α-cristobalite SiO2(101) with 4.9 Q³ silanols/nm², surface O atom (bonded to Si, and to Sn of the adsorbate; 0.4 Å below the adsorbate-free surface's top heavy atom) beside the adsorbed product of the step O-Sn(NMe2)3* + H → O-Sn(NMe2)2(NMeCH2)* + H2 (earlier: Sn(NMe2)4 binds at O-H and loses NMe2 as HNMe2), coverage 0.61 × 10¹⁴ cm⁻²
functional: r2SCAN on r2SCAN+rVV10 geometries
remark: the product may have lower forms
Bader charge of O (ground state): -1.48 e
Bader charge of O (with the core hole, counting its charge): -0.85 e